First-principles data

| Formula | Space group | Theory | Remark | Mixing enthalpy with respect to P4/mmm PbSnS2 and P4/mmm PbSnTe2 [meV/atom] |
|---|---|---|---|---|
| Sn2Pb2Te3S | P4/mmm | LDA (VWN) | doubtful: it includes the strain energy of another functional's geometry | 66.57 |